Q: What does ωB97M-V//PBE0-D3(BJ) give for the gas-phase reaction ZrCl2 → ZrCl + Cl (remark: not checked against measurements; a ground state's spin is unsure; spin-orbit coupling is treated only roughly)?
A: The bond dissociation energy at 298 K (as an enthalpy) is 521.1 kJ mol⁻¹, the ΔG (298 K, 1 bar) is 489 kJ mol⁻¹, the ΔG (500 K, 1 bar) is 465 kJ mol⁻¹ and the ΔG (700 K, 1 bar) is 441 kJ mol⁻¹.

Task: estimate the PBE0-D3(BJ) result for the gas-phase reaction NbF5(PMe3) → NbF5 + PMe3 (remark: not checked against measurements).
Answer: bond dissociation energy at 298 K (as an enthalpy) 111.5 kJ mol⁻¹ and entropy of reaction at 298 K and 1 bar 141 J/(mol K)

Task: estimate the PBE0-D3(BJ) result for the gas-phase reaction Mg(acac)2(C2H4) → Mg(acac)2 + C2H4 (acac: acetylacetonato) (remark: not checked against measurements; a ligand is only loosely held).
Answer: bond dissociation energy at 298 K (as an enthalpy) 12.9 kJ mol⁻¹ and entropy of reaction at 298 K and 1 bar 118 J/(mol K)

Task: estimate the CCSD(T)//PBE0-D3(BJ) result for the gas-phase reaction RhCp(CO)(PF3) → RhCp(PF3) + CO (remark: not checked against measurements; a ground state's spin is unsure).
Answer: bond dissociation energy at 298 K (as an enthalpy) 236.7 kJ mol⁻¹